DFT results

compound, system, theory, remark, alloy formation energy referenced to the corresponding HfSeTe and HfSTe sheets [meV per atom]
ordered HfSe0.25S0.75Te, nanosheet, AM05, doubtful: it includes the strain energy of another functional's geometry, -0.541